Relaxed structures from a DFT study of interstitial O near the interface of amorphous Al2O3 on amorphous In3GaZn2O8

They can include metastable forms and reference structures, such as a clean host or a free molecule. Learned potentials proposed many of the starting structures, and made any amorphous part.

A periodic cell (Al104Ga20In60O317Zn40, charge +1, net moment 1 μB), relaxed in HSE06:
541
Lattice="11 11 0 -11 11 0 0 0 26.1985" pbc="T T T"
O -3.474 9.454 0.215
O 7.536 9.476 0.245
O 0.321 10.048 0.183
O 0.334 21.065 0.203
In -2.749 3.523 0.373
In -2.761 14.527 0.38
O -5.474 7.162 0.61
O 5.528 7.185 0.612
In 2.572 14.731 0.642
In 2.572 3.73 0.654
Zn -4.038 11.22 0.812
Zn 6.928 11.243 0.783
Zn -7.394 11.318 0.768
Zn 3.608 11.334 0.758
O -1.771 5.168 1.013
In -1.626 9.077 1.03
O -1.737 16.152 1.026
Ga -5.267 16.298 1.036
Ga 5.723 16.274 1.035
In 3.455 7.449 1.076
O 1.302 7.7 1.124
O -5.013 14.185 1.13
O 5.978 14.195 1.137
In 3.459 18.452 1.09
O 1.31 18.71 1.14
In -1.617 20.103 1.071
O 3.864 5.205 1.413
In 0.087 5.999 1.391
O 3.851 16.206 1.409
In 0.11 17.006 1.414
Zn 0.048 2.378 1.607
Zn 0.046 13.43 1.601
O -1.825 2.244 1.685
O -7.737 9.653 1.746
O 3.258 9.667 1.721
O -1.825 13.264 1.706
Zn 1.324 9.697 1.923
O -7.705 13.012 1.926
O 3.29 13.031 1.911
Zn -9.677 9.719 1.951
O 1.042 3.941 2.263
O 1.05 14.962 2.288
O -1.58 7.487 2.364
O -5.15 11.134 2.417
O 5.853 11.135 2.407
O -1.542 18.491 2.388
O -2.185 10.517 2.493
O 0.859 11.784 2.536
O 8.861 10.498 2.58
O -10.151 11.769 2.587
O -4.494 5.632 2.743
Zn -2.555 5.716 2.71
O -4.457 16.656 2.732
Zn -2.518 16.721 2.71
In -5.65 13.135 2.769
In 5.338 13.126 2.768
O 3.895 7.253 3.128
O -7.104 7.23 3.155
Zn 4.084 5.162 3.421
Ga -0.707 11.088 3.407
Zn 4.071 16.133 3.402
Zn -2.139 2.687 3.512
In 4.239 9.433 3.548
Ga 10.313 11.063 3.545
Ga -8.666 12.512 3.479
Ga 2.331 12.523 3.459
Zn -2.158 13.722 3.526
O 0.529 6.477 3.579
In -6.782 9.404 3.591
O 0.191 9.43 3.577
O 0.552 17.475 3.611
O 0.25 20.42 3.644
O 7.142 12.957 3.938
O -1.585 4.472 4
O -3.856 12.956 3.965
O -1.575 15.488 4.042
Ga -0.842 7.715 4.061
In -3.79 10.67 4.101
In 7.249 10.703 4.127
Ga -0.8 18.726 4.091
Zn 2.281 7.073 4.247
O -4.903 8.899 4.185
O 6.119 8.947 4.168
O -6.287 14.504 4.19
O 4.684 14.479 4.206
In 0.618 4.403 4.292
O -7.509 11.302 4.293
O 3.534 11.346 4.262
In 0.617 15.413 4.329
Zn 2.293 18.069 4.295
In -4.639 6.857 4.544
In 6.412 6.911 4.502
O -0.974 1.489 4.62
O -0.961 12.462 4.557
O 2.613 5.238 4.82
O 2.628 16.234 4.836
O 1.756 2.547 4.894
O -2.519 7.09 4.937
O 1.746 13.539 4.888
O -2.481 18.128 4.968
O -8.084 8.655 5.244
O 2.839 8.714 5.15
Zn 1.08 9.48 5.337
Zn 1.169 20.464 5.403
O -2.218 10.113 5.49
O 8.851 10.18 5.536
In 6.305 13.845 5.624
In -4.716 13.883 5.627
O -4.18 4.952 5.668
O -4.163 15.995 5.682
O -0.244 8.076 5.851
O -0.181 19.07 5.886
In -2.078 4.935 6.03
O 4.988 6.918 6.035
O -4.664 11.45 5.979
Zn -6.691 11.466 6.033
Zn 4.343 11.473 6.009
O 6.369 11.499 6.003
In -2.074 16.005 6.066
In 3.091 3.84 6.199
In 3.136 14.82 6.167
O 0.062 4.814 6.268
O -5.864 6.895 6.258
O 0.072 15.818 6.33
In -1.878 11.985 6.358
Zn 1.141 1.575 6.546
In 9.134 12.036 6.486
Zn 1.117 12.55 6.51
O -6.502 13.34 6.602
O 4.513 13.339 6.627
In -2.222 8.339 6.73
O -2.898 13.914 6.728
O -2.9 2.93 6.77
O 1.082 10.619 6.846
In -2.138 19.403 6.768
O -9.842 10.637 6.882
Zn 0.299 6.542 7.018
In 3.787 8.236 6.994
In -7.141 8.204 7.123
Zn 0.334 17.561 7.09
Zn -5.279 16.569 7.179
Zn -5.158 5.432 7.303
O -0.421 1.975 7.543
O 4.304 10.237 7.545
O -0.472 12.918 7.517
O -1.715 6.391 7.604
O -6.699 10.241 7.596
O 2.093 13.802 7.724
O -1.675 17.436 7.655
O 2.115 2.801 7.771
O 1.68 7.733 7.815
O 7.119 8.768 7.784
O -3.854 8.677 7.939
O 1.745 18.754 7.89
O 4.165 4.655 8.021
In -4.588 10.692 7.963
In 6.417 10.748 8.021
O 4.139 15.661 8.063
Ga 0.866 9.424 8.191
O -2.61 11.389 8.278
Ga 0.914 20.475 8.252
O 8.335 11.54 8.412
In -6.964 13.522 8.685
In 3.991 13.486 8.691
O -0.867 9.118 8.85
In -2.973 13.466 8.785
O -0.833 20.199 8.849
O -4.213 4.788 8.923
O -4.941 12.762 8.902
In 7.791 13.746 8.871
O -4.403 16.729 8.874
O 4.235 7.894 9.047
O 5.944 12.682 8.998
In 0.36 14.08 8.971
In 0.368 2.999 9.126
Zn -2.388 5.555 9.228
O -6.624 7.956 9.209
Zn -2.439 16.61 9.285
In 6.443 7.835 9.503
O -1.608 14.837 9.546
O -1.562 3.83 9.728
In 3.886 9.984 9.744
Zn 2.176 7.45 9.759
O -9.157 9.649 9.848
O 1.75 9.624 9.802
In -7.03 10.051 9.845
Zn 2.204 18.516 9.838
In -4.46 8.087 9.85
O 3.253 11.96 9.87
In 4.699 5.296 9.999
In -1.651 10.862 10.041
O -7.632 12.036 9.976
In 4.731 16.246 10.001
O -4.92 10.127 10.12
O 5.986 9.894 10.153
In 9.315 11.093 10.169
O -0.18 12.323 10.333
O -0.078 1.304 10.373
O 1.792 3.755 10.431
O -2.548 7.14 10.419
Ga -0.89 7.969 10.378
O 1.642 14.808 10.416
O -2.566 18.263 10.424
Ga -0.923 19.098 10.388
O 0.464 6.819 10.604
Zn 1.532 11.462 10.617
Zn -9.402 11.471 10.674
O -6.368 14.311 10.66
O 4.494 14.285 10.709
O 0.449 17.944 10.654
O -2.924 12.457 10.806
Zn -4.984 12.665 10.881
O 7.979 12.691 10.904
O 3.108 6.33 11.038
Zn 5.937 12.834 10.987
O -5.045 6.471 11.144
O 3.133 17.319 11.053
O 5.849 6.575 11.214
O -1.147 9.435 11.541
Ga -7.975 13.849 11.575
Ga 2.869 13.923 11.574
O -1.185 20.56 11.575
In -1.446 13.507 11.749
O -3.216 15.214 11.776
In 1.385 5.306 11.889
O 3.674 9.458 11.936
In 1.275 16.39 11.873
In -1.783 2.941 11.963
O -7.262 9.529 12.008
Zn -3.178 6.37 12.186
Zn 5.62 10.219 12.215
Zn -3.447 18.088 12.203
In -6.542 7.463 12.287
In 4.389 7.452 12.339
O -8.841 12.378 12.317
O 2.079 12.4 12.256
O -0.2 4.025 12.53
O -0.394 15.042 12.455
O 5.435 12.053 12.627
O -5.554 12.228 12.646
O -3.1 4.509 12.691
O -4.785 8.532 12.721
Zn -5.464 10.329 12.755
O -3.282 16.011 12.802
O 2.973 4.171 12.851
O 6.184 8.524 12.894
O 2.762 15.195 12.874
Ga -1.064 8.929 13.332
O -0.851 12.237 13.344
O -0.926 1.422 13.365
Ga -1.067 20.084 13.377
O -2.317 7.555 13.526
Ga 0.902 1.464 13.626
O -2.339 18.763 13.638
In -8.519 9.443 13.664
In 2.526 9.453 13.685
Ga 0.953 12.438 13.673
O 0.649 8.408 13.784
O 0.616 19.426 13.769
O 0.915 5.684 14.033
O 0.725 16.718 13.974
O 3.392 18.519 13.995
O 3.374 7.532 14.06
Ga -5.013 12.992 14.199
O 5.535 14.587 14.202
Al -0.139 15.233 14.171
Al -3.755 4.08 14.26
Al 0.019 4.214 14.259
Ga 5.961 12.659 14.278
O -5.257 14.837 14.301
Zn 3.887 4.418 14.437
O -3.19 13.422 14.393
Zn 3.792 15.332 14.413
O 7.706 13.364 14.488
Al -3.466 15.205 14.507
In -3.869 8.539 14.59
O -9.597 10.965 14.568
O 1.485 10.979 14.599
In 7.104 8.75 14.726
O -4.613 10.501 14.667
O 0.895 13.922 14.745
O 1.034 2.884 14.778
O -1.573 9.912 14.841
O 6.425 10.706 14.82
O 9.448 10.013 14.92
Al 0.775 7.097 14.984
Al 0.706 18.116 14.961
O -1.634 15.536 15.072
In -1.818 12.046 15.237
O -1.363 4.409 15.338
In 9.197 12.133 15.298
O -3.738 5.537 15.372
O -3.74 16.714 15.466
O -7.909 9.364 15.727
Al -7.359 7.609 15.836
O 3.114 9.391 15.767
O 4.074 5.795 15.928
O -0.798 7.239 15.857
Al 3.65 7.649 15.903
O -5.357 7.654 15.925
O -5.679 12.586 15.936
O 4.054 16.745 15.889
O -0.8 18.295 15.922
Al -2.039 5.938 15.974
O 5.633 7.729 16.006
Al -2.058 17.044 16.031
O 5.26 12.57 16.074
O 1.917 17.86 16.179
O 3.086 3.544 16.291
O 1.936 6.895 16.261
Al -1.217 8.94 16.32
Al -9.132 10.528 16.276
Al 1.881 10.53 16.319
Al -4.824 11.061 16.307
O 2.991 14.528 16.288
Al -5.245 5.847 16.422
Al -1.222 20.009 16.381
Al 5.76 5.905 16.471
Al 6.215 11.142 16.515
Al 1.202 13.666 16.528
Al 1.294 2.647 16.558
O -2.918 8.464 16.61
O -0.53 2.073 16.742
Al 2.424 5.208 16.728
O 8.086 8.505 16.692
O -0.63 13.096 16.686
Al 2.37 16.2 16.704
O -3.145 11.416 16.798
O 0.307 9.725 16.933
O 7.929 11.414 16.909
O -8.862 12.143 16.878
O 2.027 12.168 16.909
O 0.33 20.741 16.949
Al -6.406 13.872 16.973
Al 4.531 13.892 16.999
O 0.625 15.34 17.037
O 0.745 4.345 17.052
Al -1.169 3.677 17.266
O -5.252 15.211 17.266
O 5.72 15.199 17.268
O -5.486 9.832 17.378
Al -1.225 14.609 17.426
Al -4.451 8.266 17.488
O 5.518 9.854 17.477
O -2.099 5.246 17.612
Al 6.54 8.29 17.56
O -2.103 16.195 17.587
O -2.918 2.945 17.779
O -2.963 13.916 17.834
O -7.15 7.743 17.851
O 3.856 7.766 17.9
O -4.385 6.427 17.962
O -4.38 17.438 18.026
Al -3.718 4.485 18.114
O -8.384 10.262 18.223
O 2.592 10.291 18.221
Al -3.732 15.49 18.157
Al -6.899 9.396 18.33
Al 4.075 9.419 18.372
Al -3.079 12.256 18.352
Al 7.96 12.328 18.404
O 2.589 5.324 18.48
O -6.758 13.037 18.458
O 4.156 13.098 18.505
O 2.53 16.323 18.452
Al 0.829 9.654 18.681
Al -8.424 12.142 18.714
Al 2.521 12.172 18.742
Al 0.857 20.649 18.682
O 1.476 2.597 18.775
O 1.404 13.614 18.815
Al 2.696 6.986 18.976
Al 2.703 17.981 18.955
O -0.751 3.549 19.119
Al 1.114 4.402 19.064
O 6.46 11.701 19.142
Al 1.094 15.406 19.109
O 1.333 8.049 19.184
O -4.183 8.561 19.241
O -4.524 11.625 19.157
O -0.813 14.526 19.208
O 1.325 19.023 19.167
O 6.816 8.572 19.305
O -0.852 9.131 19.266
O -0.846 20.137 19.265
O 0.069 5.807 19.441
O -1.671 11.919 19.37
O 9.347 11.959 19.419
Al -0.087 1.904 19.495
O -10.197 11.243 19.54
O 0.03 16.79 19.46
O 0.786 11.246 19.565
Al -0.123 12.888 19.562
Al -3.787 6.831 19.696
Al -3.795 17.846 19.75
O -3.514 4.781 19.869
Al -1.55 5.078 19.888
Al -0.341 7.477 19.91
O -3.508 15.784 19.907
Al -0.343 18.48 19.917
O -2.074 6.845 20.022
Al -5.914 12.574 19.975
Al 5.054 12.606 19.984
Al -1.575 16.084 19.969
O -6.475 9.39 20.126
O -2.08 17.852 20.056
O 4.512 9.409 20.155
Al -4.63 10.019 20.28
Al 6.358 10.048 20.302
Al -1.528 10.386 20.262
Al 9.477 10.402 20.26
O -7.642 11.915 20.401
O 3.327 11.923 20.424
O 3.423 17.808 20.548
O 3.425 6.822 20.57
O 1.835 4.345 20.9
O -5.077 6.434 20.873
O 5.921 6.434 20.919
O 1.822 15.349 20.911
O -5.096 13.872 20.978
O 5.898 13.886 20.976
O -3.038 10.237 21.058
O 7.96 10.27 21.059
O 0.455 1.938 21.245
Al -6.187 7.804 21.289
Al 4.812 7.816 21.314
O 0.43 12.935 21.29
Al -4.885 15.672 21.349
Al 6.131 15.68 21.316
Al -10.051 11.227 21.445
O -5.431 11.401 21.378
O 5.56 11.423 21.373
O -8.93 9.858 21.541
Al -7.213 10.514 21.471
Al 3.771 10.523 21.486
Al 0.943 11.222 21.478
O -1.17 4.663 21.585
Al 2.931 5.528 21.65
O 0.13 7.468 21.624
O 2.06 9.854 21.552
O -1.176 15.669 21.643
O 0.137 18.468 21.628
O -0.603 10.438 21.737
O 10.411 10.435 21.727
Al 2.928 16.535 21.653
O -4.856 8.833 21.956
O 6.145 8.854 21.974
Al 1.364 3.128 22.079
Al 1.354 14.134 22.099
O 4.345 4.602 22.227
O 4.342 15.611 22.215
Al -4.508 12.712 22.307
Al 6.5 12.73 22.302
Al 1.68 8.18 22.385
Al 1.681 19.19 22.388
Al 0.087 5.778 22.487
Al 0.089 16.792 22.532
O -7.398 8.292 22.576
O 3.6 8.304 22.592
Al -3.468 9.606 22.643
Al 7.542 9.627 22.646
O -2.849 13.313 22.694
O 8.158 13.328 22.684
O -3.833 4.88 22.824
O 1.857 6.329 22.797
O 1.864 17.338 22.807
O -3.838 15.873 22.852
Al -2.175 4.149 22.958
O -8.258 13.439 23.014
O 2.739 13.446 23.015
Al -2.197 15.121 22.985
O 0.608 4.066 23.319
O -7.032 10.939 23.279
O 3.964 10.952 23.285
O 0.617 15.08 23.341
Al -0.586 10 23.423
O -10 11.443 23.422
O 1.001 11.443 23.432
Al -0.568 21.023 23.418
O -2.058 8.909 23.455
Al -6.875 14.414 23.524
Al 4.125 14.426 23.512
O -2.045 19.932 23.454
O -3.991 11.101 23.561
O 7.009 11.118 23.556
O -1.236 5.891 23.716
O -5.434 13.398 23.694
O 5.565 13.412 23.683
O -1.213 16.92 23.765
O 0.715 8.825 23.851
Al -8.366 11.873 23.87
Al 2.633 11.887 23.881
O 0.721 19.834 23.859
O -6.033 6.445 24.093
O 4.975 6.461 24.095
Al -4.489 5.762 24.228
Al -6.905 7.906 24.206
Al 4.107 7.925 24.216
Al 8.537 12.538 24.246
Al -4.478 16.788 24.246
Al -5.61 10.8 24.335
Al 5.394 10.823 24.33
Al -2.48 12.509 24.253
Al -1.802 7.379 24.384
Al -1.792 18.414 24.404
O -1.665 3.372 24.592
O -1.193 11.323 24.552
O 9.815 11.339 24.552
O -1.677 14.374 24.603
O -3.489 7.114 24.828
O -5.663 9.098 24.801
O 5.34 9.124 24.817
O -3.485 18.151 24.833
Al 0.071 3.821 24.953
Al 0.056 14.835 24.967
Al 0.521 0.593 25.342
O 2.774 8.043 25.34
Al 0.511 11.592 25.341
O -7.008 14.379 25.307
O 3.987 14.392 25.295
O 2.775 19.042 25.346
O -8.661 11.597 25.543
O -4.436 4.614 25.575
Al 0.975 8.398 25.603
O 2.327 11.614 25.551
O -3.557 12.788 25.645
O 7.442 12.803 25.632
Al -5.342 13.551 25.594
Al 5.669 13.594 25.58
O -4.411 15.658 25.604
Al 0.978 19.414 25.619
O 0.449 2.308 25.849
O -0.778 7.757 25.76
Al -4.508 8.2 25.803
Al 6.5 8.23 25.818
O -5.828 11.745 25.824
O 5.171 11.774 25.816
O 0.427 13.311 25.847
O -0.78 18.794 25.786
O 1.008 4.916 25.97
O 1.009 15.916 25.984
